Computed values

Crystal	Case	Method	Remark	log10(A / s⁻¹) for the reaction from the adsorbed state at 250 °C	log10[k(250 °C)/s⁻¹] for the adsorbed precursor state reacting
methylated a-SiO2 (SiOCH model) with 2.8 Si-CH3 and 1.4 OH per nm²	reaction O-[C3H9Si]* + Hf(NMe2)4 → O-Hf(NMe2)3* + [C3H9Si]NMe2 (Hf(NMe2)4 = tetrakis(dimethylamido)hafnium) at a full inhibitor layer of (dimethylamino)trimethylsilane (bound by SiMe3(NMe2) + H* → SiC3H9* + C2H7N; 0.7 per nm²), 1.45 nm² cell, gas at 10 Pa	transition-state theory on r2SCAN+rVV10	not checked against measurements; an unconfirmed saddle; one patch of a glass that a learned potential made; the slab may have a lower form; with estimated vibrations	9.9	-3.7